Computed values

MgAs$_4$ (space group P4$_1$2$_1$2), temperature: 900, bands: hse06, carriers: electrons, doping: 19
functional: r2SCAN's bands fitted to HSE06's (with spin-orbit coupling)
E$_{CBM}$ − E$_{VBM}$ of the bands used (HSE06+SOC): 1.42 eV